Calculated properties

We ran DFT (PBEsol) on CsFe(CN)3 in R3m and found that its density is 3.67 g/cm³.